Calculated properties

the reaction HCOOH* + Cl* → HCOO* + HCl* on Ir(111) precovered with 7.8 Cl per nm², 1.03 nm² cell by rev-vdW-DF2 (remark: this method missed its lab check on clean surfaces' barriers; the search may have missed a lower arrangement of the layer) => activation barrier with respect to the separately adsorbed reactants 0.67 eV, reverse activation barrier from the separately adsorbed products 0.53 eV
Langmuir–Hinshelwood step N<sub>2</sub>H<sub>4</sub>* + O* → NH<sub>2</sub>NH* + OH* on the (10-15) surface of Ru precovered with 8.9 O per nm², lateral cell area: 1.35 nm² by RPBE//rev-vdW-DF2 (remark: the layer rearranges into a higher form than its reference, and a lower one may exist; the search may have missed a lower arrangement of the layer) => activation barrier with respect to the separately adsorbed reactants 0.38 eV, reverse activation barrier from the separately adsorbed products 0.54 eV, E<sub>TS</sub>(covered) − E<sub>TS</sub>(clean), both relative to the gas phase 1.00 eV
conversion of adsorbed Rh(CH<sub>2</sub>CHCH<sub>2</sub>)(CO)<sub>2</sub> and adsorbed oxygen into adsorbed Rh(CH<sub>2</sub>CHCH)(CO)<sub>2</sub> and adsorbed OH on Rh(100) by r2SCAN+rVV10//rev-vdW-DF2 (remark: the same calculation in rev-vdW-DF2 missed its lab check) => activation barrier with respect to the separately adsorbed reactants 0.93 eV